DFT results

amorphous InGaZnO4 (a-InGaZnO4), O atom (bonded to 2 In, 1 Ga and 1 Zn; 3.49 Å from the defect) at interstitial H (charge +1; as a hydroxyl; nearest metals Ga at 2.5 Å, Zn at 2.6 Å, Zn at 2.7 Å, In at 2.7 Å and Zn at 3.1 Å) by LAK on r²SCAN geometries (remark: such values missed their lab check; a learned potential made the glass) → C_Q(¹⁷O) 4.12 MHz